Simulation summary

BaSCl in C2/m by PET-MAD-S 1.6 (machine-learned potential) → bulk modulus B_0 24 GPa
BaRhSO6 in P312 by MACE-MPA-0 (machine-learned potential) → bulk modulus B_0 104 GPa
Au8TaZr3 in Immm by SevenNet-0 (machine-learned potential) → bulk modulus B_0 160 GPa
Sr2CN2H2 in P-3m1 by r2SCAN → bulk modulus B_0 49 GPa
PtMoTi2 in P4/mmm by optB88-vdW → bulk modulus B_0 188 GPa
CuIrO4 in Cmmm by MACE-MPA-0 (machine-learned potential) → bulk modulus B_0 145 GPa
AgCu4Sn in F-43m by SevenNet-l3i5 (machine-learned potential) → bulk modulus B_0 115 GPa
NbMnO3 in R-3c by PET-OMat-S (machine-learned potential) → bulk modulus B_0 173 GPa
PbTi4O9 in C2 by r2SCAN → bulk modulus B_0 86 GPa
Pt2RhNi3 in P3m1 by MACE-MPA-0 (machine-learned potential) → bulk modulus B_0 223 GPa
Ir3MoHf4 in I4/mmm by HSE06 → bulk modulus B_0 213 GPa
Sc2YGe4 in Immm, on the lattice of YSc2Si4 by PET-OMat-S (machine-learned potential) → bulk modulus B_0 117 GPa
Cd2Pd5Cu in I4/mmm by SevenNet-l3i5 (machine-learned potential) → bulk modulus B_0 133 GPa
Al2Mg3O6 in R3m by MACE-MPA-0 (machine-learned potential) → bulk modulus B_0 155 GPa
TaRb2Br6 in Fm-3m, on the lattice of Cs2TaBr6 by r2SCAN → bulk modulus B_0 8 GPa
BaSrLuFeO6 in F-43m by MACE-MPA-0 (machine-learned potential) → bulk modulus B_0 121 GPa